Computed values

1. Ti4Mo2Fe7 [R-3m], double counting: fixed, bands: pbesol, kelvin: 600: PBEsol+DMFT at 600 K with a fixed double counting magnetic ions' share of the states at the poorer edge of the gap by DMFT, taken as 0 if there is no gap or a wide band sets it 0.00 %
2. PtWSe3 [P21]: r2SCAN+rVV10 volume 22.3 Å³ per atom
3. CdGaBiSe [R3m]: r2SCAN+D4 energy of formation -0.36 eV per atom
4. HgMoSe2 [R3m]: HSE06 hybrid DFT calculated band gap 0.81 eV
5. WSb2Se5 [R3m]: r2SCAN+rVV10 (remark: the magnetic order is undecided) net moment 0.05 μB per atom
6. NiCu3 [R-3m]: PBEsol+DMFT at 600 K with a fixed double counting magnetic ions' share of the states at the poorer edge of the gap by DMFT, taken as 0 if there is no gap or a wide band sets it 0.00 %
7. Zr2Ge [P6222]: r2SCAN meta-GGA net moment 0.00 μB per atom
8. Sr3La2As4 [P21/m]: r2SCAN meta-GGA net moment 0.00 μB per atom